First-principles data

compound	space group	system	theory	result
YMnGe	-	(001) surface slab, slab thickness of about 14 Å, indexed in the ordered cell, Y atoms nearest the surface replaced with La	DFT-r2SCAN	net magnetization 0.96 μB/atom
Cd3HgZn2Te6	Pm	substitutional chlorine on the tellurium site (Cl_Te) (next to 1 Cd and 3 Zn), 1/12 substitution	DFT-r2SCAN	substitution energy E_sub 0.60 eV
Nb2ZnAl3(10-10) surface	P63/mmc	thickness t = 8.9 Å	DFT-PBEsol	E_vac − EF 4.26 eV
RbGeF2Cl	P21/m	(010) surface, 18.0 Å film	vdW-DF-C09	ionization potential (IP) 5.79 eV